First-principles data

## Ca$_{4}$In$_{2}$Te$_{5}$ (space group R$\bar{3}$m, rhombohedral)
HSE06 results
calculated minimum direct band gap: 1.50 eV